Compound, Space group, Case, Functional, Remark, Formation energy [eV]
tetragonal BaCuBiAs, P4/nmm, "neutral As-on-Cu antisite, 32-atom cell, from the pure elements", r2SCAN+D4, -, 0.70
tetragonal ScRuRh2B, P4/mmm, "neutral Ru vacancy, 30-atom cell, from the pure elements", r2SCAN, -, 0.76
tetragonal SrCa6Mg2, P4/mmm, "neutral Ca vacancy (site 2 of 3), 36-atom cell, from the pure elements", r2SCAN, -, 1.11
Zr3N4, R-3m, "neutral N vacancy (4-fold site), 28-atom cell, N-rich", HSE06, doubtful: it includes the strain energy of another functional's geometry, 2.64
monoclinic In3GaAl2P6, Cm, "neutral Cu interstitial, 36-atom cell, from the pure elements", PBEsol, -, 1.56
tetragonal Rh2NiInB, P4/mmm, "neutral In-on-Rh antisite, 30-atom cell, from the pure elements", r2SCAN, -, 3.09
monoclinic ordered PbHf0.5Ti0.5O3, Cm, "neutral Pb vacancy (site 2 of 2), 30-atom cell, from the pure elements", HSE06, doubtful: it includes the strain energy of another functional's geometry, 5.53
triclinic ordered MoS0.25Se1.25Te0.5, P1, "neutral Se vacancy (site 5 of 5), 24-atom cell, from the pure elements", PET-OMat-S (machine-learned potential), doubtful: it includes the strain energy of another functional's geometry, 2.97
monoclinic Al6P2As3Sb, Pm, "neutral Al-on-Sb antisite, 72-atom cell, from the pure elements", r2SCAN, -, 2.63
orthorhombic MgZn6Ga2, Immm, "neutral native Ga interstitial, 27-atom cell, from the pure elements", r2SCAN, -, 0.25
monoclinic ordered Hg0.2Zn0.8S0.8Se0.2, Cm, "neutral Zn vacancy (site 4 of 4), 30-atom cell, from the pure elements", PET-OMat-S (machine-learned potential), -, 3.71
Ta2Nb2VN5, P-6m2, "neutral N interstitial, 40-atom cell, from the pure elements", HSE06, doubtful: it includes the strain energy of another functional's geometry, 4.19
La8Ge5Sb, I-4, "neutral Sb-on-Ge antisite (site 2 of 2), 28-atom cell, from the pure elements", r2SCAN, -, -0.78
tetragonal PtCu2Al, I-4m2, "neutral Cu-on-Al antisite, 32-atom cell, from the pure elements", HSE06, doubtful: it includes the strain energy of another functional's geometry, 1.19
Ca2MnBr6, -, "neutral Mn-on-Ca antisite in a sheet, 27-atom cell, from the pure elements", r2SCAN+rVV10, doubtful: it includes the strain energy of another functional's geometry, 3.29
RhPtPd6, P4/mmm, "neutral Pd vacancy (next to 8 Pd and 4 Pt), 32-atom cell, from the pure elements", r2SCAN+rVV10, -, 1.47
orthorhombic NbSn5, Pmma, "neutral O interstitial, 24-atom cell, Sn-rich", PBEsol, -, -1.83
monoclinic Cd6S5Se, P2/m, "neutral H interstitial, 48-atom cell, from the pure elements", LDA, doubtful: it includes the strain energy of another functional's geometry, -0.13
AgIn3As2S2, P-4m2, "neutral In vacancy (next to 4 As), 32-atom cell, from the pure elements", PBEsol, doubtful, 2.90
tetragonal Mg4La3, I4/mmm, "neutral native La interstitial, 35-atom cell, La-rich", PET-OMAD-S (machine-learned potential), -, 1.11
monoclinic Mg2SnZnO4, Pm, "neutral Zn-on-Mg antisite (site 1 of 2), 32-atom cell, from the pure elements", AM05, doubtful: it includes the strain energy of another functional's geometry, 2.39
trigonal Ba3MgFe2O9, P-3m1, "neutral Fe vacancy, 30-atom cell, from the pure elements", HSE06, doubtful: it includes the strain energy of another functional's geometry, 8.15
monoclinic Ti2Mo6CN3, C2, "neutral O interstitial, 36-atom cell, from the pure elements", HSE06, doubtful: it includes the strain energy of another functional's geometry, -2.26
cubic Ba2PtInO6, Fm-3m, "neutral O vacancy, 30-atom cell, from the pure elements", r2SCAN, -, 2.34
tetragonal ordered Zr0.5Ti0.5IrCoZn, P-4m2, "neutral Ir vacancy, 32-atom cell, from the pure elements", vdW-DF2, doubtful: it includes the strain energy of another functional's geometry, 0.84
rhombohedral Zr3C2, R-3m, "neutral C vacancy, 35-atom cell, C-rich", r2SCAN, -, 2.73
Y3PdZn2, P4/mmm, "neutral N interstitial, 24-atom cell, from the pure elements", MS-PBEl, doubtful: it includes the strain energy of another functional's geometry, -1.43
orthorhombic BaCu2Si, Pmmn, "neutral native Cu interstitial, 32-atom cell, from the pure elements", r2SCAN+D3(BJ)+SOC, doubtful: it includes the strain energy of another functional's geometry, 1.49
rhombohedral BaCa2LaAg4, R-3m, "neutral La-on-Ag antisite (next to 6 Ag, 3 Ba, 4 Ca and 1 La), 32-atom cell, from the pure elements", HSE06, doubtful: it includes the strain energy of another functional's geometry, 1.83
tetragonal FePd9Ag2, P4/mmm, "neutral Ag-on-Pd antisite (site 1 of 4), 24-atom cell, from the pure elements", MS0, doubtful: it includes the strain energy of another functional's geometry, 0.46
trigonal Ta5WAl2C4, P-3m1, "neutral Ta vacancy (site 3 of 3), 48-atom cell, from the pure elements", MACE-MPA-0 (machine-learned potential), -, 4.31
orthorhombic Y7Au2Te2, Imm2, "neutral Y vacancy (next to 3 Te), 33-atom cell, from the pure elements", TM, doubtful: it includes the strain energy of another functional's geometry, 2.54